At the r2SCAN+rVV10 level, the (100) facet of K₃BiTe₃ (space group No. 198) shows an ionisation energy of 4.42 eV.

According to r2SCAN+U, the (101̄4) facet of calcite-type FeBO₃ (space group No. 167) has an ionisation energy of 7.28 eV.